r2SCAN+D3(BJ)-ATM gives Si2 Ta1 (P3212) a density of states within about 0.4 eV of the Fermi energy of 0.283 states/eV per atom. MACE-MPA-0 (machine-learned potential) gives Ag substituting for In (site 2 of 3) in Pt3In2 (P63/mmc) (1 in 16) an energy of substitution of 1.37 eV. PET-OMat-S (machine-learned potential) predicts that the (11-20) face of Hf1 P2 Sb2 Zr3 (P3m1) (5.7 Å film) has a surface energy per unit area of 1.43 J/m^2. r2SCAN+SOC gives the (1 1 0) face of Au1 Ru4 Sc5 (P4/mmm) (4.5 Å film) (remark: doubtful) a density of states within about 0.2 eV of the Fermi energy of 0.618 states/eV per atom. PBEsol predicts that the (110) surface of MgAu2Sn (Fm-3m) (7.1 Å film) (remark: doubtful) has a density of states within about 0.2 eV of the Fermi energy of 0.312 states/eV per atom. PBEsol gives a Pb dopant on a Bi site in a sheet of Bi1 Mg1 Zn1 (1 in 8) a density of states within about 0.4 eV of the Fermi energy of 0.244 states/eV per atom. PET-MAD-S 1.6 (machine-learned potential) gives Al1 In1 Pt4 Y2 (P-3m1) a Voigt–Reuss–Hill shear modulus of 46.25 GPa, a polycrystalline Young's modulus (Hill) of 123.2 GPa, a stiffness matrix element C11 of 201.2 GPa, a stiffness matrix element C12 of 113.6 GPa, a stiffness matrix element C13 of 89.33 GPa and a stiffness matrix element C33 of 143.4 GPa. PET-OMAD-S (machine-learned potential) predicts that the (11-20) face of Al3 Cu1 Ti4 (R3m) (4.3 Å film) has a surface energy per unit area of 1.70 J/m^2. HSE06 predicts that Mg1 O3 Sn1 (Cmcm) has a computed E_gap of 3.82 eV. In the lab, Mg1 O3 Sn1 (phase not stated) shows an optical gap of 3.38 eV (film, direct allowed, spray-deposited from 1:1 Mg:Sn solution, annealed at 500 C, Tauc plot). HSE06 gives the (1 0 0) face of TlSe-type KInS2 (15.4 Å film) an average nearest-neighbor distance of 2.691 Å, a height difference between the highest and lowest nuclei in the film of 14.40 Å and a minimum distance between any two atoms of 2.476 Å. PET-OMat-S (machine-learned potential) predicts that Al9 Cu4 Rh2 (R3) has a formation energy per atom of -0.47 eV/atom. PBEsol predicts that the (100) surface of HfPt7 (I4/mmm) (5.9 Å film) has a density of states within about 0.2 eV of the Fermi energy of 1.048 states/eV per atom. PBEsol gives the (1 0 0) face of In8 Se1 (I4/mmm) (11.3 Å film) (remark: doubtful) a density of states within about 0.2 eV of the Fermi energy of 0.445 states/eV per atom. WC predicts that Te6 Zr5 (P-3m1) (remark: doubtful: it includes the strain energy of another functional's geometry) has a formation energy per atom of -0.96 eV/atom. r²SCAN predicts that the (11-20) face of S2 Te1 Zn3 (P3m1) (7.9 Å film) has a conduction band minimum below the vacuum level of 3.37 eV. PBEsol gives Co4 In1 O8 (F-43m) a softest optical mode frequency at q = 0 (negative if unstable) of 155.8 1/cm.